Computed values

CuGaSiSe4 in I-4 was studied in strained cells' levels (r2SCAN, without spin-orbit coupling), where its deformation potential constant E1 for electrons equals 5.6 eV.
Within r2SCAN+rVV10, the AlZnSbTe(1 0 2) surface in Pmm2 (remark: may be polar) is found to have a surface energy γ of 0.7 J/m^2.
Within r2SCAN meta-GGA, Sr2PdGa3 in P6/mmm is found to have a ΔEf of -0.6 eV per atom.
Within Boltzmann equation in r2SCAN+rVV10, OsSbTe in P21/c is found to have a coherence fraction κC/(κP + κC) at 300 K from r2SCAN BTE calculations of 0.37 %, a highest-to-lowest directional ratio of lattice thermal conductivity κl at 300 K obtained by solving the BTE with r2SCAN force constants of 1.04, a lowest directional κL at 300 K (r2SCAN, phonon BTE) of 21.90 W/m·K, a mean relative phonon linewidth at 300 K (BTE, r2SCAN) of 0.17 % and a BTE-calculated mean phonon thermal conductivity κph at 300 K using the r²SCAN functional of 22.20 W/m·K.
Within r2SCAN meta-GGA, Pb7Ti3O20 in Cmmm (remark: without LO-TO splitting) is found to have an ω_max(Γ) of 697 cm^-1.
Within r2SCAN+rVV10, the B1 lead(II) selenide(3 1 1) surface is found to have a surface energy γ of 0.5 J/m^2.
Within the Boltzmann equation for a metal (on r2SCAN's electron-phonon coupling, with PBEsol's spin-orbit correction), Mg7Tl2 in P-31m is found to have a conduction-electron mean free path at 300 K calculated with r2SCAN plus any correction for spin-orbit interaction of 9.9 nm, a phonon-limited electrical resistivity at 300 K (r2SCAN, including any spin-orbit correction) of 15.95 μΩ·cm, a r2SCAN square-wire resistivity ρ (w = 8 nm, T = 300 K, any SOC correction included) of 32.8 μΩ·cm, a Drude transport lifetime τtr at T = 300 K of 10.0 fs, a resistivity anisotropy ρ_max/ρ_min (r2SCAN, with any spin-orbit correction) of 1.01 and a phonon-limited resistivity at 300 K along the most conductive direction (r2SCAN, with any spin-orbit correction) of 15.79 μΩ·cm.
LaGaSe2 in Pm was studied in r2SCAN+rVV10, where its cell volume per atom equals 25 A^3/atom.
The (111) surface of cubic Sc2O3 in Ia-3 was studied in r2SCAN meta-GGA, where its VBM depth below vacuum equals 6.4 eV.
Within r2SCAN+D4, from the Fermi surface, iridium diarsenide in P-1 is found to have a mean intraband plasma frequency of 2.48 eV.
the AlGa3Mg3(1 0 0) surface in Imm2 was studied in r2SCAN meta-GGA, where its electron work function equals 3.5 eV.
Within HSE06 hybrid DFT, ordered Ga0.5Al0.5As0.5P0.5 in R3m (temperature: 300) is found to have a κL along the highest-κL direction (BTE, HSE06, 300 K) of 52.29 W/m·K, an isotopically pure mean κL at 300 K (HSE06, BTE) of 49.15 W/m·K, a Γ_4ph/Γ_total of heat-carrying modes (300 K, BTE, HSE06) of 8.7 %, a Λ50 at 300 K (phonon BTE, HSE06) of 194.6 nm, a phonon thermal conductivity along a at 300 K from the BTE with HSE06 force constants of 52.29 W/m·K and a κph,b (300 K, HSE06 BTE) of 52.29 W/m·K.